| Formula | Case | Theory | Remark | Result |
|---|---|---|---|---|
| tetragonal (P4mm) PbZr₀.₅Ti₀.₅O₃(001) sandwiched between short-circuited Rh(001) electrodes | 17 cation planes thick, ending in (Zr,Ti)O2, ordered alloy, fcc Rh strained to fit the film, abrupt single-domain model, planes counted from the interface that the polarization points away from | r2SCAN+rVV10 | not checked against measurements; the electrode is strained by up to 6.0% | out-of-plane component of the cation–anion relative polar displacement for cation layer 7 0.33 Å; out-of-plane component of the cation–anion relative polar displacement for cation layer 8 0.43 Å; out-of-plane component of the cation–anion relative polar displacement for cation layer 9 0.33 Å; out-of-plane component of the cation–anion relative polar displacement for cation layer 10 0.44 Å; out-of-plane component of the cation–anion relative polar displacement for cation layer 11 0.33 Å; out-of-plane component of the cation–anion relative polar displacement for cation layer 12 0.43 Å |
| a shorted capacitor of wurtzite Ga0.67Sc0.33N (0001) between Pd(111) electrodes | 8 cation planes thick, ordered alloy with zigzag chains of the rarer cation, fcc Pd strained to fit the film, abrupt single-domain model, planes counted from the interface that the polarization points away from | r2SCAN+rVV10 | not checked against measurements | out-of-plane component of the cation–anion relative polar displacement for cation layer 7 0.58 Å; out-of-plane component of the cation–anion relative polar displacement for cation layer 8 0.63 Å |